PBE0-D3(BJ)/SMD//B3LYP-D4 predicts that the combined attack of HF and H3O⁺ on a Si(GeH3)2(OH)-GeH3 cluster representing SiGe with Si–Ge bond rupture in aqueous medium (explicit solvation by 3 extra waters, 1 molar etchant in preassociated form, associative channel) (remark: this method missed its lab check; ωB97M-V's barriers for Ge and SiGe are far above those from measured etch rates) has a Gibbs energy barrier at 25 °C (largest rise from the reactants or any minimum reached first) of 109.9 kJ/mol and a log10 of the Eyring rate per bond in s⁻¹ (25 °C, 1 mol/L of preassociated etchant) of -6.5.
G0W0@ωB97X-D3(BJ)//ωB97X-D3(BJ) predicts that gaseous SnClBr (name: bromochlorotin) has a binding energy of occupied level 1 (counted from the highest, with levels of like energy grouped) of 9.9 eV.
r²SCAN gives an In atom (bonded to 6 O; 3.62 Å from the defect) at interstitial H (charge +1; as a hydroxyl; nearest metals In at 2.7 Å, In at 2.7 Å, In at 2.9 Å, Zn at 3.1 Å and In at 3.1 Å) in amorphous In-Ga-Zn-O (In:Ga:Zn = 10:1:1) (remark: not checked against measurements; a learned potential made the glass; without the cell's charged background, about 0.2 eV higher per unit of positive charge; with the core hole its sign may differ) an initial-state In 1s binding-energy shift (relative to its element's mean in the defect-free film) of -0.19 eV and an initial-state In 1s binding-energy shift (relative to the same atom without the defect) of 0.01 eV.
HISS gives an N vacancy near the interface of SiO2 on GaN(1-100) (0.5 Å into the GaN from interface 1) (remark: one site in one model; includes a wider rearrangement of the stack; the carrier is trapped on other atoms nearby; the same calculation in HSE06 missed its lab check) a transition level above valence band of GaN (+1/0) of 3.34 eV and a transition level above valence band of GaN (0/-1) of 3.63 eV.
LAK on r2SCAN geometries predicts that an O atom (bonded to 1 In and 2 Ga; 2.38 Å from the defect) at interstitial H (charge -1; as H on metal; nearest metals Ga at 1.5 Å, Ga at 2.8 Å, Ga at 3.0 Å, Ga at 3.3 Å and In at 3.4 Å) in In-Ga-O in the amorphous phase (In:Ga at. ratio 1:2) (remark: such values missed their lab check; a learned potential made the glass; usually not the lowest form at this charge) has a quadrupole coupling C_Q of ¹⁷O of 5.07 MHz.
GGA-PBEsol gives interstitial C in cubic BAs [F-43m] (in the lowest form on its migration path) (remark: not checked against measurements) a lowest principal value of the elastic dipole (positive if it expands the crystal) (charge 0) of -2.3 eV, a middle principal value of the elastic dipole (positive if it expands the crystal) (charge 0) of 8.5 eV and a highest principal value of the elastic dipole (positive if it expands the crystal) (charge 0) of 25.1 eV.
LAK on r2SCAN geometries gives niobium-doped α-Ga2O3 (R-3c), 3.12% Ga-site substitution, 1.3×10²¹ cm⁻³ (periodic dopants in charge state q = 0, undoped lattice parameters from r2SCAN, w/o SOC) (remark: not checked against measurements) a mean energy of the majority-spin Nb d level in the conduction band (above the valence band edge) of 4.98 eV, a bottom of the majority-spin Nb d level in the conduction band (above the valence band edge) of 4.95 eV, a top of the majority-spin Nb d level in the conduction band (above the valence band edge) of 5.00 eV, a filling of the majority-spin Nb d level in the conduction band of 0.0 % and a share on Nb of the majority-spin Nb d level in the conduction band of 79 %.
r²SCAN predicts that Sb-site-doped GaSb (F-43m) with 5.5×10²⁰ C atoms per cm³ (3.12% of that sublattice) (ordered doping with neutral centers, lattice parameters constrained to undoped r2SCAN+rVV10 values, excluding spin-orbit coupling) (remark: not checked against measurements; the conduction band edge is ill-defined) has a shift on doping of the lowest level into which the conduction band edge splits of -0.389 eV, a spectral weight of the lowest level into which the conduction band edge splits of 56 %, a shift on doping of the second-lowest level into which the conduction band edge splits of 0.177 eV and a spectral weight of the second-lowest level into which the conduction band edge splits of 36 %.
r2SCAN+rVV10 predicts that an isolated P adatom on W(100) (remark: not checked against measurements; the program warned about an electronic state; the slab's magnetism may be an artefact) has an adsorption energy from the free atom (negative if bound) of -7.179 eV.
optB86b-vdW on r2SCAN geometries gives interstitial Mn in HfC [Fm-3m] (remark: not checked against measurements) a solution energy (against bulk Mn) of 6.51 eV.
HSE06-D3(BJ)//r2SCAN+rVV10 with a ωB97M-V cluster correction predicts that the reaction SnCl2(g) → SnCl2* (addition to dangling bonds; the Sn atom bridges the two sites) at the two atoms of one dimer (bare Ge and bare Ge) on otherwise Cl-covered Si(001)-2×1 (2.36 nm² cell) (remark: not checked against measurements; one of the step's bonds has already formed) has an adsorption energy before reaction (negative if bound) of -0.88 eV.
r²SCAN gives Ga on Zn's site next to Na on Zn's site in wurtzite ZnO [P63mc] (charge 0, C1 symmetry, local vibrational mode: the 3rd highest of 3 found about its light atoms, mostly of atoms other than the defect's Na) (remark: its lab check passed, but had no case like this; the defect has a further local mode, which wasn't calculated; may lie within the host's longitudinal optical band) a harmonic wavenumber of 596 cm-1.
transition-state theory with Eckart tunneling on CCSD(T)//ωB97X-D3(BJ) predicts that the gas-phase reaction SiH(CH3)2(OH) + H2O → SiH(CH3)(OH)2 + CH4 (remark: the same calculation in ωB97M-V missed its lab check on rates) has a log10 of the rate constant in cm³ molecule⁻¹ s⁻¹ (100 °C, high-pressure limit) of -38.4, a log10 of the rate constant in cm³ molecule⁻¹ s⁻¹ (200 °C, high-pressure limit) of -33.5, a log10 of the rate constant in cm³ molecule⁻¹ s⁻¹ (300 °C, high-pressure limit) of -30.2 and a log10 of the rate constant in cm³ molecule⁻¹ s⁻¹ (400 °C, high-pressure limit) of -27.9.
HSE06 gives the Si_Al–Hf_Al pair in theta-Al2O3 (charge -1, spin 1/2, on the Al site with 4 O at a mean 1.77 Å and the Al site with 6 O at a mean 1.93 Å, about Cs symmetry, nucleus: O with 3 Al at 1.78 to 1.82 Å, 3.31 Å from the atom with the most spin) a principal ¹⁷O hyperfine value (smallest in size) of -94.6 MHz, a principal ¹⁷O hyperfine value (middle in size) of -95.5 MHz, a principal ¹⁷O hyperfine value (largest in size) of -127 MHz and a core-polarization part of the isotropic ¹⁷O hyperfine coupling of 6.63 MHz.
PBEsol ΔSCF on r2SCAN+rVV10 geometries gives a C atom (in C2H6Si; bonded to 3 H and Si; one of 2 alike) of the adsorbed product of the step SiMe3* → SiMe2* + Me* (earlier: SiMe3(NMe2) dissociates at its bond to NMe2) on pristine Rh(111) (surface coverage 1.01 nm⁻²) (remark: not checked against measurements; the product may have lower forms) a core-level C 1s binding-energy shift (relative to C bonded to 3 H and Si in gaseous SiMe3(NMe2), after adding the adsorbate-free surface's work function) of -0.84 eV.
r²SCAN predicts that Ag_i in amorphous InGaZnO4 (charge state q = +2, lowest-energy site per supercell, averaged over supercells) (remark: a learned potential made the glass) has a Bader charge of Ag of 0.93 e and a net spin moment of 1 μB.
r2SCAN+rVV10 gives an O atom (in C4O4W; bonded to C; one of 3 alike) of the adsorbed product of the step W(CO)5* → W(CO)4* + CO* (earlier: W(CO)6 dissociates at its bond to CO) on pristine Co(0001) (surface coverage 1.19 nm⁻²) (remark: the product may have lower forms) a bond length O-C of 1.14 Å and a height above the adsorbate-free surface's top heavy atom of 5.0 Å.
r²SCAN gives the V_W–C complex in WSi2 [No. 139] (nearest neighbors of C: 5 Si) a Bader charge of C of -2.87 e and a Bader volume of C of 13.9 Å³.
r²SCAN predicts that ZnO in the P63mc structure containing 5.9×10²⁰ thallium impurities per cubic centimeter on 1.39% of the zinc lattice positions (periodic dopants in charge state q = 0, undoped lattice parameters from r2SCAN, w/o SOC) (remark: not checked against measurements; its carriers are neither clearly free nor bound) has a mean energy of the majority-spin Tl s level in the conduction band (above the valence band edge) of 1.37 eV, a bottom of the majority-spin Tl s level in the conduction band (above the valence band edge) of 1.31 eV, a top of the majority-spin Tl s level in the conduction band (above the valence band edge) of 1.45 eV, a filling of the majority-spin Tl s level in the conduction band of 86 % and a share on Tl of the majority-spin Tl s level in the conduction band of 29 %.
HSE06 on r2SCAN geometries predicts that an O atom (bonded to 2 Ga and 1 Zn at 1.84 to 1.89 Å) in Ga-Zn-O in the amorphous phase (Ga:Zn at. ratio 1:2) (sample 4, generated by quenching, no defect introduced) (remark: such values missed their lab check; a learned potential made the glass) has a quadrupole coupling C_Q of ¹⁷O of 5.17 MHz.
PBEsol on r2SCAN geometries predicts that Pt migration by the vacancy mechanism in NbSi2 [P6222] (on Nb's site, paired with a vacancy of Nb) (remark: not checked against measurements) has a solute-vacancy binding energy (positive if they attract) of 0.36 eV.
ωB97M-V/C-PCM//B3LYP-D4 gives the attack of water on SiF3-OTi(OH)3 (a cluster representing titanium silicate) that breaks the Si–O bond in aqueous solution (+3 explicit H2O, pure H2O, associative) (remark: this method missed its lab check; the vibrations don't confirm a saddle; includes the metal's uptake of water; the metal may hold too few waters; forms with a further bridge, which can be much lower, were left out) a Gibbs energy of the third transition state relative to the separated reactants (Si-O breaks, 25 °C) of 38.7 kJ/mol.
TASK on r2SCAN+rVV10 geometries gives 2H-WS2:Te (P63/mmc, 6.25% S-site substitution, [Te] = 2.3×10²¹ cm⁻³) (layered bulk crystal, periodic neutral dopants, pristine r2SCAN+rVV10 cell, no SOC) (remark: not checked against measurements) an energy of the conduction valley at 0.25 of the way from K to H relative to the band edge (undoped host) of 0.022 eV and a change on doping in the energy of the conduction valley at 0.25 of the way from K to H relative to the band edge of 0.175 eV.
HSE06 gives an O vacancy near the interface of HfO2/SiO2 on Si(001) (model 2) (4.6 Å inside the amorphous HfO2 layer from interface 3 (second SiO2/HfO2 boundary), 3 Hf neighbours bonded) (remark: one site in one model; this method missed its lab check) an isotropic Hf-177 hyperfine coupling of the atom with the most spin (charge state +1) of 611.4 MHz.
r2SCAN+rVV10//rev-vdW-DF2 predicts that RuO4 adsorbed on Ru/Si-terminated CsCl-type RuSi(110) precovered with 12.3 O per nm² (0.97 nm² cell) (remark: the same calculation in rev-vdW-DF2 missed its lab check on clean surfaces; the surface itself rearranges; the layer rearranges into a higher form than its reference, and a lower one may exist; an adsorbed state may be short-lived; the layer has a lower arrangement that the search missed; the search may have missed a lower arrangement of the layer; may include a further rebuilding of the surface) has an adsorption energy (negative if bound) of -5.81 eV and a change in adsorption energy from the clean surface (positive if weaker) of -0.37 eV.
r2SCAN on r2SCAN+rVV10 geometries predicts that an O atom (in C6H16O4V; bonded to H and V; accepting 2 H bonds from O, donating an H bond to O; one of 2 alike) of the adsorbed product of the step O-VO(OiPr)2* + H2O → O-V(OH)2(OiPr)2* (earlier: VO(OiPr)3 binds at O-H and loses OiPr as iPrOH) on α-cristobalite SiO2(101) surface with 4.9 single silanol groups per nm² (surface coverage 0.61 nm⁻²) (remark: the product may have lower forms) has a Bader charge of O (ground state) of -1.25 e, a Bader charge of O (with the core hole, counting its charge) of -0.81 e, an adsorbate's gain of Bader electrons with the core hole (which overstates the charge transfer) of 0.17 and a range of the initial-state O 1s shifts over the like atoms (highest less lowest) of 0.27 eV.
binary-encounter-Bethe (BEB) theory on Hartree-Fock orbitals with an ωB97M-V threshold gives gaseous SnH3(NMe2) (name: (dimethylamido)trihydridotin) (remark: this method missed its lab check) a peak total electron-impact ionization cross section of 12.9 Å².
rev-vdW-DF2 gives the Al(C2H5)3* → Al(C2H5)2* + C2H5* step on a mixed Al/Rh-terminated RhAl(110) slab carrying 9.9 co-adsorbed F per nm² (1.01 nm² of surface per periodic cell) (remark: this method missed its lab check on clean surfaces' barriers; the surface itself rearranges; the layer rearranges into a lower form than its reference; it may split as it lands; the layer has a lower arrangement that the search missed; counts from the reactant's rearranged layer; the top may be too high, as its layer is in a higher form than the reactant's; the search may have missed a lower arrangement of the layer; may include a further rebuilding of the surface) an activation barrier from the adsorbed reactant of 0.09 eV.
rev-vdW-DF2 gives the dissociation of adsorbed CH3C(CH3)OH into adsorbed CH3C(CH2)OH and H on Pt(111) a C-H distance in the transition state (breaking bond) of 1.53 Å, a magnitude of the transition state's imaginary frequency (rigid slab) of 823 cm-1, a net Bader charge on the adsorbate in the transition state of 0.24 e and a zero-point correction to the forward barrier of -0.13 eV.
r2SCAN+rVV10 gives an F interstitial at the coincidence-lattice interface between NiAl(110) and bilayer graphene (one solute atom in 1.04 nm², cells matched 9:20 at the surfaces, in-plane twist 30°, graphene strains 0.8% and -1.2%) (remark: the same calculation in r2SCAN missed its lab check; an idealized interface, with no sites tried inside the graphene) a Rice-Wang change in the work of separation per solute atom (negative if embrittling) (solute on the NiAl fracture surface) of -0.24 eV and a change in the work of separation per area (solute on the NiAl fracture surface) of -0.04 J/m².
PBEsol on HSE06 geometries gives the Sn_La defect in A-La2O3 (charge 0, spin 1/2, about C3v symmetry, nucleus: Sn with 4 O at 2.09 to 2.10 Å, part of the defect and with the most spin) (remark: this charge is never the stable one; the isotropic part lacks core polarization) an isotropic ¹¹⁹Sn hyperfine coupling a of -12709 MHz and an axial ¹¹⁹Sn hyperfine coupling b (A∥ = a + 2b) of -167 MHz.
r2SCAN+rVV10 predicts that the reaction Si-N + HBr → Si-Br + H-N of one molecule with one Si-N bond in a-SiBCN containing 8 at.% H (Si28B24N54C8H10 cell) (via the lowest-energy TS located among the bonds studied) (remark: barely checked against measurements; the glass is a bond-switching model; this glass's gap and easiest reactions may be those of defects; probably about 0.2 eV too low, to judge by coupled cluster on molecules; the molecule may have easier ways to react; the attacked bond doesn't fully break) has an activation barrier (from the molecule's lowest state beside the bond) of 0.17 eV.